Computed values

With DFT-r2SCAN, we obtain for tin dissolved at low concentration in NbFeSi2 (niobium iron silicide) (space group Pbam, no. 55) a solution enthalpy ΔH_sol of tin of 1.34 eV, a dissolution energy of tin at saturation of 1.34 eV and a Sn solute misfit volume ΔV of 9.7 Å^3.
With DFT-r2SCAN, we obtain for tin dissolved at low concentration in HfTiC (hafnium titanium carbide) (space group C2/m, no. 12) a solution enthalpy ΔH_sol of tin of 2.52 eV, a dissolution energy of tin at saturation of 3.83 eV and a Sn solute misfit volume ΔV of -0.7 Å^3.